Calculated properties

a-TiSi₂O₆, one Ar atom, at one cell's bottleneck, in a ring of 3 Ti, 3 Si and 6 O atoms, centred 2.11 Å from the nearest atom of the undisturbed glass, closest contact Ar to O 2.64 Å by transition-state theory on r²SCAN+rVV10 (remark: not checked against measurements; a learned potential made the glass; uncertain by an order of magnitude or more; a real film may be far more permeable) → log10 of the permeability in mol/(m s Pa) (that cell's, dilute gas, 25 °C) -39.6, log10 of the permeability in mol/(m s Pa) (that cell's, dilute gas, 200 °C) -30.2, log10 of the permeability in mol/(m s Pa) (that cell's, dilute gas, 400 °C) -25.5, log10 of the permeability in mol/(m s Pa) (that cell's, dilute gas, 900 °C) -20.7